Task: estimate the r²SCAN+rVV10 result for the (31-1) surface of TlPb2Cl7 (C2/m) (remark: perhaps lowered by a distortion).
Answer: surface energy γ 0.20 J m⁻²

Task: estimate the r²SCAN+rVV10 result for the (211) surface of CrMn (Pm-3m).
Answer: surface energy γ 2.15 J m⁻²

Q: What does r²SCAN+rVV10 give for a (111)-oriented surface of La$_{2}$RhIr (Fm-3m, No. 225)?
A: The surface energy γ is 1.00 J m⁻².

Task: estimate the GGA-PBE result for the (001) surface of CsLiPt3Ga4 (P4/mmm).
Answer: surface energy γ 0.22 J m⁻²

Q: What does GGA-PBE give for a (010)-oriented surface of BaAu (Cmcm, No. 63)?
A: The surface energy γ is 0.33 J m⁻².

Q: What does r²SCAN+rVV10 give for a (101)-oriented surface of Cs$_{2}$Zn$_{5}$O$_{6}$ (P-4m2, No. 115) (remark: may be polar)?
A: The surface energy γ is 0.67 J m⁻².

Q: What does r²SCAN+rVV10 give for a (001)-oriented surface of Sc$_{2}$PoO$_{2}$ (I4/mmm, No. 139) (another cut)?
A: The surface energy γ is 1.30 J m⁻².

Task: estimate the r²SCAN+rVV10 result for the (011) surface of La2C2Te (Cmcm).
Answer: surface energy γ 1.11 J m⁻²